Calculated properties

β-Si$_3$N$_4$(0001) with NH$_2$ and NH coverages of 6.0 and 6.0 nm⁻², loss peak (mostly the N-H stretch of NH bonded to two Si) in the infrared difference spectrum (after less before, reacting groups only, field normal to the surface, 20 cm-1 line width) of the step N-HfCl(NH2)2* + NH3 → N-Hf(NH2)3* + HCl (earlier: HfCl4 binds at N-H and loses Cl as HCl, then NH3 replaces the grafted group's Cl with NH2, releasing HCl (twice)), 1.5 nm² cell | r2SCAN+rVV10 (remark: not checked against measurements; the product may have lower forms) | I$_{IR}$ lost per cell (one line of equal height) 20 km/mol
amorphous phase of In-Ga-Zn-O with 1:1:2 cation stoichiometry, O atom (bonded to 1 In, 1 Ga and 2 Zn; 2.43 Å from the defect) at interstitial H (charge -1; as H on metal; nearest metals Ga at 1.7 Å, In at 1.9 Å, Zn at 2.8 Å, Zn at 2.9 Å and Zn at 3.2 Å) | r²SCAN (remark: such values missed their lab check; a learned potential made the glass; usually not the lowest form at this charge) | C_Q(¹⁷O) 2.59 MHz | quadrupolar asymmetry parameter η$_Q$ 0.75